Simulation summary

- Cd3SSeTe (Imm2, No. 44): r2SCAN mean electron mass 0.10 m_e
- Ti2MoFe (P2/m), -2% uniaxial strain along [001]: PBE longest distance from Mo to its first shell of neighbours 3.099 Å, mean transverse strain 0.640 %
- Ta2Al3C4 (P63/mmc, No. 194), +2% strain applied along the [1-100] axis: PET-MAD-S 1.6 (machine-learned potential) volume 11.2 Å³/atom
- Cs2Pb2Cl3Br3 (P-4m2): PBEsol hole mass (harmonic mean over directions) 0.154 m_e
- Li3Al2Bi2 (C2/m, No. 12), biaxial ε∥ = -0.8%, (100) plane: PBEsol longest distance from Bi to its first shell of neighbours 2.972 Å, strain normal to the (100) plane 0.676 %
- Ti4CN3 (C2/m, No. 12), under biaxial strain of +2.25% in the (001) plane, other dimensions fixed: GFN1-xTB (tight binding) energy relative to the unstrained cell 16.88 meV/atom, mean in-plane stress, positive in tension 11.20 GPa
- InBi (P63/mmc, No. 194): r2SCAN density of states within about 0.2 eV of the Fermi level 0.583 states/eV per atom, mean Fermi velocity 8.626 10⁵ m/s
- Na3VO4 (I-42m, No. 121), biaxial ε∥ = +1.6%, (001) plane: PBEsol (remark: without LO-TO splitting) top optical phonon 819 cm-1
- GeBi2STe3 (R3m, No. 160): LDA bulk modulus 45 GPa
- Zr2CN (C2/m): LDA density of states within about 0.2 eV of the Fermi level 0.255 states/eV per atom
- Mn2SSe (R-3m, No. 166), in the ferromagnetic phase: PBE lattice constant a 3.689 Å, lattice constant c 18.16 Å, density 5.142 g/cm³, mean distance to the nearest neighbour 2.585 Å
- Re2SSeTe2 (P3m1, No. 156), constrained to the W2SSeTe2 lattice: LDA net moment 0.00 μB/atom